| Compound | Space group | System | Functional | Surface energy γ [J/m^2] |
|---|---|---|---|---|
| Zr4MnCu(332) surface | I422 | - | DFT (r2SCAN) | 1.70 |
| PtIn(11-2) surface | C2/m | - | DFT (r2SCAN) | 1.17 |
| D022 TaGa3(112) surface | - | - | DFT (r2SCAN) | 1.24 |
| ordered MgSe0.2S0.8(001) surface | I4/mmm | - | DFT (r2SCAN) | 0.39 |
| Ga8As7P | F-43m | (100) surface | DFT (r2SCAN) | 1.00 |
| PrRhIn(21-31) surface | P-62m | - | DFT (r2SCAN) | 1.16 |
| KH(110) surface | Fm-3m | - | DFT (r2SCAN) | 0.27 |
| hexagonal Mn5Si3(10-10) surface | P63/mcm | - | DFT (r2SCAN) | 2.07 |
| Zr2Nb2C3 | R-3m | (10-17) surface | DFT (r2SCAN) | 1.96 |
| full-Heusler ScAu2Al(110) surface | - | - | DFT-LDA | 1.36 |
| LuRuGe | P-62m | (20-21) surface | DFT (r2SCAN) | 1.85 |
| tetragonal SrWO4(112) surface | - | - | DFT (r2SCAN) | 0.64 |